Simulation summary

formula	symmetry	case	theory	remark	result
niobium disilicide	#180	gold impurity atoms dissolved, Δμi ≤ 0 and vacancy E_f ≥ 0 as the only bounds on the rich limits, no limits from other compounds	r2SCAN	not checked against measurements	equilibrium activation energy of diffusion as an interstitial, from its most stable site (Nb-rich) 4.25 eV; equilibrium activation energy of diffusion as an interstitial, from its most stable site (Si-rich) 3.44 eV
OH/H-terminated AlN(10-10) (one OH on each surface Al, one H on each surface N)	-	loss peak (mostly the O-H stretch of weakly hydrogen-bonded OH bonded to Al) in the infrared difference spectrum (after less before, reacting groups only, field normal to the surface, 20 cm-1 line width) of the step O-H* + Hf(NMe2)4 → O-Hf(NMe2)3* + HNMe2, 0.9 nm² surface cell	r2SCAN+rVV10	noisy force constants; the product may have lower forms	harmonic wavenumber 3751 cm-1
extra Sb atom in amorphous hydrogenated SiC (SiC:H) containing 42% H	-	EF at midgap	DD-PBE0 on r2SCAN geometries	not checked against measurements; the glass is a bond-switching model	most stable charge state 0.00 e
Si3N4/GaN(1-100) interface with a nearby nitrogen vacancy	-	z = 4.1 Å into a-Si3N4 (z = 0 at interface 2), bonding neighbors: 3 Si	HSE06	one site in one model	net spin moment (charge state 0) 1 μB; shortest distance across the vacancy, Si-Si (charge state 0) 2.49 Å; largest Hirshfeld spin of one atom, on Si (charge state 0) 0.45 μB
silver	#225	Ti_Ag	PBEsol on r2SCAN geometries	-	magnetic moment of Ti 0 μB
gaseous Te(tBu)F	-	name: (tert-butyl)fluorotellurium	G0W0@ωB97X-D3(BJ)//ωB97X-D3(BJ)	not checked against measurements	binding energy of occupied level 8 (counted from the highest, with levels of like energy grouped) 14.5 eV; binding energy of occupied level 9 (counted from the highest, with levels of like energy grouped) 14.5 eV; binding energy of occupied level 10 (counted from the highest, with levels of like energy grouped) 15.5 eV; binding energy of occupied level 11 (counted from the highest, with levels of like energy grouped) 15.6 eV; binding energy of occupied level 12 (counted from the highest, with levels of like energy grouped) 16.0 eV; binding energy of occupied level 13 (counted from the highest, with levels of like energy grouped) 18.0 eV
gas-phase abstraction Ni(Me-amd)2 + H → Ni(CH3NC(CH2)NCH3)(Me-amd) + H2	-	Me-amd: N,N'-dimethylacetamidinate	transition-state theory with Eckart tunneling on r2SCAN-D4//ωB97X-D3(BJ)	not checked against measurements	log10 of the rate constant in cm³ molecule⁻¹ s⁻¹ (100 °C, high-pressure limit) -10.4; log10 of the rate constant in cm³ molecule⁻¹ s⁻¹ (200 °C, high-pressure limit) -10.4; log10 of the rate constant in cm³ molecule⁻¹ s⁻¹ (300 °C, high-pressure limit) -10.4; log10 of the rate constant in cm³ molecule⁻¹ s⁻¹ (400 °C, high-pressure limit) -10.3
reaction Ni(tmeda)Cl2* → NiCl2* + tmeda* on Al/Ni-terminated NiAl(110) precovered with 21.9 Ni per nm²	-	1.64 nm² cell, tmeda: tetramethylethylenediamine	rev-vdW-DF2	this method missed its lab check on clean surfaces' barriers; the program warned about an electronic state; an adsorbed state may be short-lived; the path may rise further; only an estimate, as no saddle converged	activation barrier from the adsorbed reactant 0.04 eV
bare TiN(100)	-	surface Ti atom (bonded to 5 N, and to Zn of the adsorbate; level with the adsorbate-free surface's top heavy atom; one of 2 alike) beside the adsorbed product of the step ZnEt2 → ZnEt* + Et*, coverage 0.86 per nm²	PBEsol ΔSCF on r2SCAN+rVV10 geometries	its lab check passed, but had no case like this; the product may have lower forms	core-level Ti 2p3/2 binding-energy shift (relative to the substrate's own line) -0.07 eV
Nb_Ge-doped rutile-type GeO2 (P42/mnm) at 6.25% Ge-site occupancy (2.2×10^21 cm^-3)	-	regularly spaced neutral dopants, constrained to the pristine r2SCAN cell, no SO coupling	TASK on r2SCAN geometries	not checked against measurements	calculated mean energy of the majority-spin impurity band in the gap (above the valence band edge) 2.81 eV; calculated bottom of the majority-spin impurity band in the gap (above the valence band edge) 2.70 eV; calculated top of the majority-spin impurity band in the gap (above the valence band edge) 2.88 eV; filling of the majority-spin impurity band in the gap 100 %; share on Nb of the majority-spin impurity band in the gap 80 %; share on Nb's neighbors of the majority-spin impurity band in the gap 4 %
alpha-quartz SiO2	P3221	Ge on Si's site next to interstitial Cu, charge +2, spin 1/2, about C1 symmetry, nucleus: O with 2 Si at 1.68 to 1.69 Å and 1 Cu at 1.90 Å, 1.9 Å from the atom with the most spin	HSE06	-	isotropic ¹⁷O hyperfine coupling a -29.5 MHz; axial ¹⁷O hyperfine coupling b (A∥ = a + 2b) -10.0 MHz; quadrupole coupling eQVzz/h of ¹⁷O 5.39 MHz; field-gradient asymmetry η 0.49; net spin on the atom (in its Voronoi cell) 0.051 electrons; net s spin on the atom (in its PAW sphere) 0.004 electrons
zinc-blende gallium antimonide	-	Al_i, charge state +1, free-carrier scattering neglected, defect concentration 1 × 10²⁰ cm⁻³, T = 300 K, RTA	PBEsol (partly with r2SCAN force constants) + T-matrix and Boltzmann transport	the same calculation in r2SCAN missed its lab check on dopants that give free carriers; the defect's scattering is probably a little low; from a small supercell, whose images affect the defect strongly; the host's gap nearly or wholly closes in this functional	phonon frequency (below which 50% of the heat is carried) 0.96 THz; phonon mean free path (below which 50% of the heat is carried) 480 nm
Re_5 on clean rutile TiO2(110)	-	most stable cluster geometry obtained, surface reaction not included	r2SCAN+rVV10	this method missed its lab check; rests on an intact structure that is metastable against reacting with the surface; depends on the slab's thickness	binding energy per atom against isolated adatoms (positive if bound) 2.44 eV; energy to detach one atom as an isolated adatom 3.23 eV
indium gallium oxide (amorphous, 1 In per 5 Ga)	-	O atom (bonded to 3 Ga; to 1 In and 2 Ga without the defect; 2.49 Å from the defect) at an O vacancy with two H 3.9 and 4.1 Å away (charge 0; as two H on metals; the missing O was bonded to 3 Ga; the metals nearest to the vacant site are Ga at 2.1 Å, Ga at 2.1 Å, Ga at 2.8 Å, Ga at 2.9 Å and Ga at 2.9 Å)	LAK on r2SCAN geometries	such values missed their lab check; a learned potential made the glass; includes a lasting rearrangement of the glass	quadrupole coupling C_Q of ¹⁷O 5.89 MHz
the reaction CH3CH* → CH3* + CH* on Mo/Si-terminated tetragonal MoSi2(110)	-	-	harmonic transition-state theory on optB88-vdW//rev-vdW-DF2	the same calculation in rev-vdW-DF2 missed its lab check on barriers	log10 of the forward rate constant in s⁻¹ (200 °C) 3.7; log10 of the forward rate constant in s⁻¹ (300 °C) 5.3; log10 of the forward rate constant in s⁻¹ (400 °C) 6.5; log10 of the backward rate constant in s⁻¹ (300 °C, per site at unit coverages) 1.0
monoclinic ZrO2	P21/c	Cl on O's site next to a vacancy of O, charge +1, on the O site with 3 Zr at 2.05 to 2.16 Å, atom: O with 4 Zr at 2.06 to 2.31 Å, 4.4 Å from the defect	HSE06 ΔSCF on r2SCAN geometries	such values missed their lab check	core-level O 1s binding-energy shift (relative to the same site in the perfect crystal) 0.56 eV; core-level O 1s binding-energy shift (relative to the mean over O's sites in the perfect crystal) 0.81 eV
intermediate species in the vapor-phase ligand exchange of NbBr5 with BCl3 producing NbBr4Cl and BBrCl2	-	singlet spin state, old bonds retained alongside the new	r2SCAN-D4//ωB97X-D3(BJ)	not checked against measurements	enthalpy at 298 K relative to the separated reactants 11.9 kJ/mol
vacant Si site near the interface of SiO2 on 4H-SiC(11-20)	-	in 4H-SiC, 3.8 Å from interface 1, site coordinated by 4 C	HSE06	one site in one model; the defect moves or rebonds away from this site; this method missed its lab check; includes rebonding	vertical level above valence band of 4H-SiC (charge 0 to -1) 3.12 eV; relaxation energy after the vertical transition (charge 0 to -1) 0.95 eV; vertical level above valence band of 4H-SiC (charge -1 to 0) 1.07 eV; relaxation energy after the vertical transition (charge -1 to 0) 1.10 eV; mass-weighted displacement ΔQ between the charge states (0/-1) 9.6 amu^½ Å
Ti:Hf0.5Zr0.5O2 in the antipolar Pbca phase, 12.5 cation% Ti	-	coherent with the (001) plane of the polar phase at 0% biaxial strain, in its own most stable orientation, one SQS supercell (Hf14Zr14Ti4O64)	r2SCAN	not checked against measurements	energy relative to the polar Pca21 film 0.5 meV per formula unit
Al(N(CH3)2)3Cl adsorbate on the (110) face of RuAl terminated by aluminum and ruthenium	-	-	rev-vdW-DF2	-	net Bader charge on the adsorbate -0.62 e; work function change on adsorption (one adsorbate per 1.77 nm²) -0.29 eV; highest harmonic wavenumber of the adsorbate 3092 cm-1
H interstitial near the Ge(001) interface with HfO2	-	5.3 Å into the Ge from interface 2, lower (001) face of Ge against HfO2, bonded to 2 Ge at charge +1 and to 1 Ge at charge -1	r2SCAN	one site in one model; shallow levels aren't counted; its depth differs with its charge	stable charge with the Fermi level at the VBM of Ge 1 e; stable charge with the Fermi level at the CBM of Ge -1 e
SiF4 adsorbed on Ru/Si-terminated CsCl-type RuSi(110) precovered with 14.4 Si per nm²	-	0.97 nm² cell	rev-vdW-DF2	this method missed its lab check on clean surfaces	adsorption energy (negative if bound) -0.22 eV; change in adsorption energy from the clean surface (positive if weaker) -0.02 eV
I loss from TaI2* to give TaI* and I* on the Al-terminated (110) facet of Al3Ta already carrying 17.2 Al adatoms per nm²	-	supercell area of 1.4 nm²	harmonic transition-state theory on RPBE//rev-vdW-DF2	the surface itself rearranges; an adsorbed state may be short-lived; the products may have a lower form, or attract	log10 of the backward rate constant in s⁻¹ (300 °C, per site at unit coverages) 13.1
antipolar orthorhombic (Pbca) ZrO2 co-doped with 6.25 cat.% Sr and 12.5 cat.% Ta	-	stress-free, Zr26Ta4Sr2O64 SQS supercell, one configuration	r2SCAN+rVV10	-	effective coordination number of Ta 6.5; mean bond length of Ta 2.045 Å; effective coordination number of Zr 6.7; mean bond length of Zr 2.148 Å; effective coordination number of Sr 6.8; mean bond length of Sr 2.395 Å
a-In2O3	-	O atom (bonded to 4 In; to 3 In without the defect; 3.38 Å from the defect) at an O vacancy with one H 3.8 Å away (charge -1; as H on metal; the missing O was bonded to 3 In; the metals nearest to the vacant site are In at 1.8 Å, In at 1.9 Å, In at 2.2 Å, In at 3.5 Å and In at 3.5 Å)	r2SCAN	such values missed their lab check; a learned potential made the glass; it may ionize in a larger cell; metals trap two of the electrons, and in HSE06 such forms are almost never as stable as charge +1; the sign means little, as η is near 1	quadrupole coupling C_Q of ¹⁷O -2.34 MHz; field-gradient asymmetry η 0.90
TiC	Fm-3m	Ir migration by the vacancy mechanism, on Ti's site, paired with a vacancy of Ti	r2SCAN	not checked against measurements	solute-vacancy binding energy (positive if they attract) 0.82 eV
indium zinc oxide (amorphous, 1 In per 3 Zn)	-	O atom (bonded to 2 In and 2 Zn; 2.56 Å from the defect) at interstitial H (charge -1; as a hydroxyl; nearest metals Zn at 2.5 Å, Zn at 2.6 Å, Zn at 2.7 Å, Zn at 2.7 Å and In at 2.9 Å)	r2SCAN	such values missed their lab check; a learned potential made the glass; it may ionize in a larger cell; metals trap two of the electrons, and in HSE06 such forms are almost never as stable as charge +1; includes a lasting rearrangement of the glass	quadrupole coupling C_Q of ¹⁷O -2.97 MHz; field-gradient asymmetry η 0.54
carbon	#227	Be_C-Va_C pair, charge -2, spin 1, about C3v symmetry, nucleus: C with 4 C at 1.51 to 1.55 Å, 1.51 Å from the atom with the most spin, mean of 6 alike	r2SCAN on HSE06 geometries	in a test radical the isotropic part was over 25% off the all-electron value	isotropic ¹³C hyperfine coupling a -6.63 MHz; axial ¹³C hyperfine coupling b (A∥ = a + 2b) 1.05 MHz
gaseous Hacac	-	name: acetylacetone (enol)	G0W0@ωB97X-D3(BJ)//ωB97X-D3(BJ)	-	binding energy of occupied level 13 (counted from the highest, with levels of like energy grouped) 19.0 eV; binding energy of occupied level 14 (counted from the highest, with levels of like energy grouped) 19.9 eV
reaction Ir(C2H4)2(Cp)* → Ir(cyclo[CCHCHCHCH])(C2H4)2* + H* on Ir(111) precovered with 1.2 (Cp) per nm²	-	supercell area of 1.61 nm²	harmonic transition-state theory on RPBE//rev-vdW-DF2	may be too fast, as any rise to the separated fragments isn't counted; the reactant is unbound in this method, so this means little	log10 of the forward rate constant in s⁻¹ (200 °C) 7.5; log10 of the forward rate constant in s⁻¹ (300 °C) 8.3; log10 of the forward rate constant in s⁻¹ (400 °C) 8.9
Si(100)-(2×1), with one H on each dimer atom, after adsorbing 2.5 HF per nm²	-	removal of one surface atom as SiF2(g), 1.18 nm² cell	RPBE//r2SCAN+rVV10	not checked against measurements; a rebuilt layer, which a real surface needn't reach; an upper bound	removal energy (at the easiest site found, with any ligands taken from the surface) 1.42 eV
amorphous SiO2 on amorphous InGaZnO4 (model 2)	-	In atom (bonded to 5 O at 2.06 to 2.25 Å; 2.8 Å from the defect's centre; 0.3 Å into the amorphous SiO2 from the interface) at a Ga vacancy with added H (charge +2; spin moment 2 μB; 2.2 Å into the amorphous InGaZnO4 from the interface) in a stack	HSE06 ΔSCF	atoms' shifts narrowly missed their lab check; one small model of the interface; the mean of any spin-split line; includes a wider rearrangement of the stack; atoms move off their sites	core-level In 3d binding-energy shift (relative to the same atom without the defect) 1.11 eV